- gaseous germanium tetrafluoride (GeF4), Ge atom (bonded to 4 F), isolated molecule: r2SCAN ΔSCF on r2SCAN+rVV10 geometries (remark: a 3p hole stands in for the 3d one) Ge 3d5/2 photoelectron peak position on a vacuum-referenced binding-energy scale calibrated with one experimental line 41.07 eV, EB(Ge 3d5/2) − EB(Ge 3d5/2 of Ge bonded to 4 H in gas-phase GeH4) 4.22 eV, Ge 3d5/2 initial-state shift vs. Ge bound to 4 H in GeH4(g) 3.48 eV, Ge 3d5/2 BE shift due to final-state effects, referenced to Ge with 4 bonded H neighbors in GeH4 vapor 0.74 eV
- MgO in the rock-salt structure with Be occupying 3 of the 16 Mg sites in the cell, one quasirandom arrangement, vanishing stress tensor, sp. gr. P1, pseudocubic directions labeled so that a ≤ b ≤ c: PBEsol on r2SCAN+rVV10 geometries (remark: not checked against measurements) ⟨Z*aa⟩ of O -1.95 e, average O Born charge Z* parallel to b -1.97 e, mean Z*cc(O) -1.95 e
- bare Cu(100) surface, ordered monolayer of the thiol C11H24OS (R-SH → RS* + ½ H2, R = 11-hydroxyundecyl), coverage 4.51 molecules nm⁻², 2 per surface cell: optB88-vdW on rev-vdW-DF2 geometries (remark: this kind of calculation missed its lab check; without the metal adatoms that real thiolates bind; such changes were mostly too negative; noisy by about 0.05 eV) ΔWF upon coating -1.82 eV
- otherwise clean GaN(10-10), reaction NH2* → NH* + H* (decomposition of an adsorbed fragment; the group's H moves to a surface N atom that is three or more bonds from its site, and its N atom bonds to a surface Ga atom that is two bonds from its site) at two bonded surface atoms (Ga-NH2 and N-H), 1.32 nm² cell: r2SCAN+rVV10 formed H-N bond length in the final state (FS) 1.02 angstrom, formed N-Ga bond length in the final state (FS) 1.94 angstrom
- SiF2I2_ads → SiF2I_ads + I_ads step on the Ru/Si-terminated surface of CsCl-type RuSi(110): harmonic transition-state theory on optB88-vdW//rev-vdW-DF2 (remark: the same calculation in rev-vdW-DF2 missed its lab check on barriers; it probably has a faster way to split) log10(k_rev/s⁻¹) at 300 °C, per site at unit coverages -4.0, log10 of the probability of reaction per surface impingement from the gas at 300 °C 0.0
- gas-phase reaction SiH3(SiCl3) → SiH3 + SiCl3: a collision-limit estimate on ωB97M-V//PBE0-D3(BJ) (remark: not checked against measurements) common logarithm of an upper bound on the high-pressure-limit rate constant in s⁻¹ at 200 °C -17.7, common logarithm of an upper bound on the high-pressure-limit rate constant in s⁻¹ at 300 °C -11.4, common logarithm of an upper bound on the high-pressure-limit rate constant in s⁻¹ at 400 °C -7.0
- Ag (elemental silver) (space group Fm-3m, no. 225), Ga_Ag at the (111) intrinsic stacking fault, relative to the bulk site: RPBE on rescaled r2SCAN geometries (VASP) (remark: not checked against measurements) site energy at 1.2 Å from the fault center (hexagonal stacking) -0.011 eV, site energy at 3.6 Å from the fault center (cubic stacking) 0.002 eV
- low-cristobalite SiO2(101) with 4.9 single silanol groups per square nanometre, reaction O-MoCl4* + H2O → O-MoCl3(OH)* + HCl (co-reactant's ligand exchange; following O-H* + MoCl5 → O-MoCl4* + HCl; the grafted Mo is bonded to one O of the surface), in-plane supercell area 1.63 nm²: transition-state theory on HSE06-D3(BJ)//r2SCAN+rVV10 with a ωB97M-V cluster correction (remark: r2SCAN+rVV10 missed its lab check on barriers; a lower path may exist; the products lie above the transition state) log10 of the number of barrier crossings per second per free site from the gas at 1 Torr, 200 °C 0.8, log10 of the number of barrier crossings per second per free site from the gas at 1 Torr, 300 °C 0.8, log10 of the number of barrier crossings per second per free site from the gas at 1 Torr, 400 °C 0.8, log10 of the rate constant in s⁻¹ from the adsorbed state at 100 °C -0.2, log10 of the rate constant in s⁻¹ from the adsorbed state at 200 °C 2.4, log10 of the rate constant in s⁻¹ from the adsorbed state at 300 °C 4.2
- silicon dangling bond with three carbon back bonds near the interface between SiO2 and the polar surfaces of 4H-SiC, 0.8 Å into the 4H-SiC from interface 1, the Si face, (0001), of 4H-SiC against SiO2, total charge 0, reaction: Si• + HCl → Si-Cl + H: HSE06 + transition-state theory with a kT/h prefactor (remark: one path at one site in one model; the released atom ends up bonded, not free; an end point may not be fully relaxed; the reactants have a lower arrangement; not checked against measurements) common logarithm of the forward rate coefficient in s⁻¹, with zero-point correction, at 125 °C -3.8, common logarithm of the forward rate coefficient in s⁻¹, with zero-point correction, at 400 °C 3.3
- gaseous CHI, name: iodomethylene: ωB97X-D3(BJ) (remark: a ground state's spin is unsure) charge on the C atom from Hirshfeld population analysis (HPA) -0.13 e, charge on the H atom from Hirshfeld population analysis (HPA) 0.05 e, charge on the I atom from Hirshfeld population analysis (HPA) 0.08 e
- CH3C(C)CH(ads) → CH3CC(ads) + CH(ads) on Al3Ti(110) with Al termination: rev-vdW-DF2 length of the breaking C-C bond at the TS 2.31 angstrom, ν_imag of the transition state (magnitude, slab frozen) 73 cm⁻¹, net Bader charge on the adsorbate in the activated complex -3.34 e, zero-point energy contribution to the forward activation barrier -0.07 eV
- formation of Mo(NH2)* and H* from Mo(NH3)* on the Mo/N-terminated β-Mo2N(001) slab: optB88-vdW//rev-vdW-DF2 (remark: this method puts whole depositions too far uphill) energy of reaction with all species adsorbed separately -0.53 eV
- the aqueous cleavage of the Si-Si bond of Si(SiH3)2(OH)-SiH3 (a cluster model of silicon) by HCl, 3 further explicit waters, etchant at 1 mol/L, its parts already together, direct path with no adduct: r2SCAN-D4/SMD//B3LYP-D4 (remark: this method missed its lab check) free energy of the pre-reaction complex with respect to the isolated reactants at 25 °C 13.7 kJ mol⁻¹, Gibbs energy of activation Δ‡G at 25 °C referenced to the separated reactants (Si–Cl bond making, Si–Si bond breaking, 2 hydrogen transfers) 128.2 kJ mol⁻¹, free energy of the product complex with respect to the isolated reactants at 25 °C -39.1 kJ mol⁻¹
- free pair of neutral niobium and hafnium atoms, head-on approach along the lowest potential curve found, at the stated c.m. energy: scalar-relativistic CCSD(T) (remark: not checked against measurements; lacks spin-orbit coupling, which matters here; less sure, as one determinant describes the pair poorly) distance of closest approach at 1 eV 1.761 angstrom, distance of closest approach at 3 eV 1.700 angstrom
- gaseous Si(GeH3)F3, name: trifluoro(germyl)silane: PBE0-D3(BJ)//ωB97X-D3(BJ) IE_v 11.46 eV
- CoSi (space group P213), free-standing 0.51 nm thick (111) film, 8 atomic layers, unlike faces with the top one Co-terminated and cut 0.71 Å above the next Si layer: PBEsol on rescaled r2SCAN geometries (remark: a lower magnetic state may have been missed; functionals differ widely on its moments) maximum atomic magnetic moment 0.51 Bohr magnetons, lowest site magnetic moment (largest moment taken as positive) -0.17 Bohr magnetons, net total of the atom-resolved magnetic moments (16-atom cell) 2.66 Bohr magnetons
- SiO2 film on the Si(001) substrate, added N atom (bonded to 3 Si at 1.79 to 1.85 Å; 1.2 Å into the Si from the interface) at a Si dangling bond (backed by three Si, a model of the Pb1 centre) with N in place of the Si (charge 0; 1.2 Å into the Si from the interface) in a stack: r2SCAN ΔSCF on HSE06 geometries (remark: atoms' shifts narrowly missed their lab check; one small model of the interface) EB(N 1s) relative to the Si VBM, calibrated with one experimental line 397.50 eV
- the gas-phase ion-pair formation e⁻ + MeCN → CMe⁻ + N⁺ + e⁻, parent molecule: acetonitrile: B2GP-PLYP-D3(BJ)//ωB97X-D3(BJ) (remark: not checked against measurements) thermochemical threshold at 0 K 23.26 eV
- the Si vacancy on Hf/Si-terminated CuAl2-type Hf2Si(101), ideal cut, lowest-energy termination: RPBE + transition-state theory with r2SCAN vibrations (remark: the same calculation in r2SCAN missed its lab check on pure metals' adatoms; this ideal face wouldn't be stable in equilibrium) lg D_defect (D in cm²/s, 300 °C, ⊥ [-1-11]) -24.8, log10 of the surface mass-transport diffusivity δD (cm³/s) at 100 °C across [-1-11], stoichiometric crystal -64.5, log10 of the surface mass-transport diffusivity δD (cm³/s) at 300 °C across [-1-11], stoichiometric crystal -45.0, log10 of the surface mass-transport diffusivity δD (cm³/s) at 400 °C across [-1-11], stoichiometric crystal -39.6
- wurtzite Al0.67Sc0.33N with 16.7% B on the cation sublattice, (0001) thin film, +2% epitaxial strain, one Al24Sc16B8N48 SQS supercell, lowest unconstrained path found for ferroelectric switching of 48 f.u.: HSE06 on r2SCAN+rVV10 geometries (remark: not checked against measurements) barrier height for polarization switching 61.7 meV per formula unit
- gas-phase dissociative electron attachment e⁻ + GeMe3Et → GeMe2Et + CH3⁻: B2GP-PLYP-D3(BJ)//ωB97X-D3(BJ) (remark: not checked against measurements) thermochemical threshold at 0 K 3.44 eV
- amorphous In-Zn oxide (In:Zn = 1:2), Zn atom (bonded to 4 O at 1.93 to 1.95 Å), defect-free, quenched sample 1: r2SCAN with semicore states (remark: such values missed their lab check; a learned potential made the glass; the sign means little, as η is near 1) electric quadrupole interaction constant C_Q(⁶⁷Zn) 17.9 MHz
- low-density amorphous InGaZnO4 (5.53 g/cm³), O atom (bonded to 2 In and 1 Zn; 3.07 Å from the defect) at an O vacancy (charge 0; the missing O was bonded to 3 In and 1 Ga; nearest metals In at 1.7 Å, Ga at 1.8 Å, In at 2.4 Å, In at 2.6 Å and Zn at 3.3 Å): HSE06 on r2SCAN geometries (remark: such values missed their lab check; a learned potential made the glass) NQCC C_Q for ¹⁷O 4.71 MHz
- a-Ga-Zn-O (cation ratio Ga:Zn = 5:1), Zn atom (bonded to 4 O at 1.92 to 2.08 Å) (the lower in coupling of 2 such), non-defective cell, melt-quench realization 2: r2SCAN with semicore states (remark: such values missed their lab check; a learned potential made the glass) electric quadrupole interaction constant C_Q(⁶⁷Zn) -15.1 MHz